Computed values

amorphous Ga-Zn oxide (Ga:Zn = 5:1), Ga atom (bonded to 4 O; to 5 O without the defect; 2.26 Å from the defect) at an O vacancy holding two H (charge +2; as one H on metal and a hydroxyl; the missing O was bonded to 3 Ga; nearest metals Ga at 1.6 Å, Ga at 2.6 Å, Ga at 3.0 Å, Ga at 3.3 Å and Ga at 3.3 Å) | HSE06 on r²SCAN geometries (remark: such values missed their lab check; a learned potential made the glass; the sign means little, as η is near 1) | ⁷¹Ga quadrupolar coupling constant C_Q -24.6 MHz
InAl3P4 (P-43m), W on Al's site, an ordered alloy | r²SCAN | Bader charge of the W atom in charge state +2 1.26 e | Bader charge of the W atom in charge state +1 1.17 e
cubic yttrium(III) oxide (No. 206), Sb-for-Y substitution, charge -3, spin 1/2, on the Y site with 6 O at a mean 2.28 Å, about C2 symmetry, nucleus: O with 1 Sb at 2.15 Å and 3 Y at 2.15 to 2.18 Å, 2.15 Å from the atom with the most spin, mean of 2 alike | HSE (remark: this charge is never the stable one) | atomic p spin population ρ_p (PAW sphere) 0.059 electrons
amorphous SiO2 on amorphous InGaZnO4, In atom (bonded to 6 O at 2.03 to 2.37 Å; 3.2 Å from the defect's centre; 1.8 Å into the amorphous InGaZnO4 from the interface) at a Ga vacancy with added H (charge -2; 3.0 Å into the amorphous InGaZnO4 from the interface) in a stack | HSE (remark: one small model of the interface; includes a wider rearrangement of the stack) | ground-state intrinsic atomic orbital charge q_IAO of In 1.17 e
clean Ta(110), O atom (bonded to 3 Ta of the surface) of reacted N2O (split into N2 (on Ta) and O (on Ta)), coverage 0.81 × 10¹⁴ cm⁻² | PBEsol ΔSCF on r²SCAN+rVV10 geometries (remark: not checked against measurements; other products may be lower) | O 1s binding energy shift relative to O bonded to N in gas-phase N2O (work function of the adsorbate-free surface added) -6.09 eV
hydroxylated bixbyite In2O3(111) with 3.4×10¹⁴ cm⁻² bridging OH groups, reaction O-H* + InMe2(OiPr) → O-InMe(OiPr)* + CH4 (first ligand exchange), surface cell area 1.78 nm² | RPBE//r²SCAN+rVV10 (remark: not checked against measurements) | adsorption energy before reaction (negative if bound) -0.58 eV | reaction energy after desorption of the gaseous product, relative to the separated reactants -0.89 eV | reaction energy from separated reactants to adsorbed products, before desorption -0.72 eV | product desorption energy -0.17 eV
InAlP2 (P-4m2), interstitial Zn, with the pure elements as reservoirs | rev-vdW-DF2 with HSE06 band edges (remark: a lower state may be missing; not checked against measurements) | formation energy with the Fermi level at midgap 2.02 eV | favoured charge state with the Fermi energy at the middle of the band gap 2 e
cubic ruthenium monosilicide (RuSi) (No. 221), He bound to the Ru vacancy, helium with 8 Si and 6 Ru in its coordination shell | r²SCAN | q_Bader(He) -0.12 e | Bader atomic volume of helium 4.5 Å3
NiAl3 (Pnma), cleavage on the (001) plane, cementite-type structure, axes c < a < b, cut between atomic planes 1.10 Å apart, with Al outermost on both sides | RPBE on rescaled r²SCAN geometries (remark: not checked against measurements) | relaxed W_sep (1×1 cell, total for the two surfaces) 2.43 J m⁻² | unrelaxed work of separation (both surfaces combined) 2.64 J m⁻² | maximum traction under rigid separation (estimated at the r2SCAN peak-traction opening) 17.9 GPa
F-43m phase of BP with Te-for-P substitution at 3.12% of the P positions (doping level 1.3×10²¹ cm⁻³), neutral dopant in a -43m configuration, repeated periodically, cell clamped at the dopant-free r2SCAN lattice | r²SCAN (remark: not checked against measurements) | mean bond distance between the tellurium atom and its first neighbours 2.173 Å | deviation of the tellurium position from the ideal site 0.00 Å | mean bond distance between the atom to be replaced and its first neighbours in the perfect host crystal 1.964 Å
HfHCl2 adsorbed on Hf/N-terminated HfN(100) | r²SCAN+rVV10//rev-vdW-DF2 (remark: the same calculation in rev-vdW-DF2 missed its lab check) | formation energy with Hf(s), HCl(g) and H2(g) as reference states -5.55 eV
clean Ir(111), surface Ir atom (bonded to 9 Ir, and to C of the adsorbate; 0.1 Å above the adsorbate-free surface's top heavy atom; one of 3 alike) beside intact adsorbed dicobalt hexacarbonyl tert-butylacetylene, coverage 0.63 × 10¹⁴ cm⁻² | PBEsol ΔSCF on r²SCAN+rVV10 geometries (remark: its lab check passed, but had no case like this; partly dissociated, with a bond stretched by over 18%; at best metastable, as a reacted form is lower) | binding energy of the Ir 4f7/2 photoemission line (zero at the Fermi level, calibrated using one measured line) 60.74 eV | Ir 4f7/2 BE shift from the substrate signal -0.07 eV
cubic gold (Au) (No. 225), Cr impurity | PBEsol on r²SCAN geometries (remark: the same calculation in r2SCAN missed its lab check on differences between solutes) | equilibrium activation enthalpy of vacancy-assisted diffusion, with its most stable site as the zero of energy 1.68 eV
hydroxylated anatase TiO2 (001) facet with 4.7 singly coordinated OH groups per nm², surface Ti atom (bonded to 5 O, and to O of the adsorbate; 1.5 Å below the adsorbate-free surface's top heavy atom) beside intact adsorbed BuPO3H2, coverage 0.78 × 10¹⁴ cm⁻² | r²SCAN+rVV10 (remark: the real surface's full reconstruction is left out) | smallest bond length d(Ti–O) 1.87 Å | longest Ti–O bond length 2.08 Å | d(Ti–O_ads) 1.93 Å
B1 lead(II) selenide, Sn-for-Se substitution, using elemental reference phases for the atomic chemical potentials | rev-vdW-DF2 with HSE06 band edges (remark: a lower state may be missing; not checked against measurements) | formation energy with the Fermi level at midgap 2.63 eV | favoured charge state with the Fermi energy at the middle of the band gap -2 e
amorphous In-Zn-O with In:Zn = 2:1, O atom (bonded to 1 In and 3 Zn; 3.10 Å from the defect) at an O vacancy holding one H (charge -1; as H on metal; the missing O was bonded to 2 In and 2 Zn; nearest metals Zn at 1.8 Å, In at 1.8 Å, Zn at 2.3 Å, In at 2.3 Å and Zn at 3.3 Å) | r²SCAN (remark: such values missed their lab check; a learned potential made the glass; the structure isn't a minimum in HSE06; it may ionize in a larger cell; metals trap two of the electrons, and in HSE06 such forms are almost never as stable as charge +1; the sign means little, as η is near 1) | ¹⁷O NMR quadrupolar coupling parameter C_Q -2.16 MHz | electric-field-gradient (EFG) asymmetry η 0.95